V2TaNbO8 (space group Imm2), spins ferromagnetic by PBEsol => density of states within about 0.4 eV of the Fermi energy 0.382 states/eV per atom, spin polarization near the Fermi level 83.16 %, highest spin moment of any atom 1.682 μ_B
GeSi9C2 (space group P3m1), +1.5% biaxial strain in the (0001) plane by r²SCAN => density of states within about 0.4 eV of the Fermi energy 0.062 states/eV per atom